GGA-PBEsol predicts that LaK$_{2}$O$_{6}$At (Fm$\bar{3}$m) has a cell volume per atom of 16.2 Å³/atom.
r2SCAN meta-GGA predicts that CaCu2SiSe3Te (Cm) has a cell volume per atom of 24.1 Å³/atom.
GGA-PBEsol gives W$_{2}$Mo$_{3}$NbCN$_{5}$ (Pm) a cell volume per atom of 10.1 Å³/atom.
PET-OMat-S (machine-learned potential) gives Nb$_{22}$TiTa (C2/m) a cell volume per atom of 18.2 Å³/atom.